Simulation summary

Mo4TaW [Cmmm, no. 65]; PET-MAD-S 1.6 (machine-learned potential); incompressibility: 195 GPa